First-principles data

a T-phase (P4mm) PbZr₀.₅Ti₀.₅O₃ (001) layer between two grounded Rh (001) contacts (16 cation planes thick, ending in (Zr,Ti)O2 below and PbO above, ordered alloy, fcc Rh strained to fit the film, single domain, polarized away from the top interface, at the interface that the polarization points toward) was studied in r²SCAN+rVV10 (remark: not checked against measurements; the electrode is strained by up to 6.0%; an interface reacted), where its density of atomic contacts across the interface between film-side O and electrode-side Rh equals 3.1 per nm², its closest O(film)···Rh(electrode) contact equals 2.09 angstrom, its mean contact distance d(O_film–Rh_electrode) equals 2.09 angstrom, its density of atomic contacts across the interface between film-side Zr and electrode-side Rh equals 15.7 per nm², its closest Zr(film)···Rh(electrode) contact equals 2.57 angstrom and its mean contact distance d(Zr_film–Rh_electrode) equals 3.25 angstrom.